Computed values

crystal, space group, method, bulk elastic modulus [GPa]
orthorhombic LiN3TiV, "Imm2, No. 44", GGA-PBEsol, 239
monoclinic AlGdNb2O6, "C2/m, No. 12", r²SCAN, 165